First-principles data

With r2SCAN meta-GGA, we obtain for the (100) face of PtIrLaSi$_2$ (P4/nmm, tetragonal) (8.4 Å thick film) an E$_{vac}$ − E$_F$ of 4.17 eV.

Calculations on the (11-20) face of eta-Ti$_3$N$_2$ (4.5 Å thick film) with r2SCAN meta-GGA yield an E$_{vac}$ − E$_F$ of 3.08 eV.

Calculations on the (11-20) face of AgIrLa$_2$ (R-3m, rhombohedral) (4.2 Å thick film) with r2SCAN+SOC yield an E$_{vac}$ − E$_F$ of 3.01 eV.

With r2SCAN+rVV10, we obtain for the (100) face of Co$_2$Mo$_2$W (I4mm, tetragonal) (10.8 Å thick film) an E$_{vac}$ − E$_F$ of 4.06 eV.

Calculations on a film with its surfaces parallel to the (001) planes of TaMgGe (about 14 Å thick, orientation given in the ordered crystal's axes, with cadmium in place of the outermost magnesium) with HISS yield an E$_{vac}$ − E$_F$ of 4.54 eV.

Calculations on the (100) surface of Sr2Pd4P3 (I-4m2) (8.4 Å film) with HISS yield an E$_{vac}$ − E$_F$ of 3.74 eV.

Calculations on the (100) face of IrZrAs (Imm2, orthorhombic) (4.1 Å thick film) with mBEEF yield an E$_{vac}$ − E$_F$ of 4.47 eV.

Calculations on the (110) face of Ti$_2$CoSe$_4$ (C2/m, monoclinic) (10.0 Å thick film) with optB88-vdW yield an E$_{vac}$ − E$_F$ of 4.93 eV.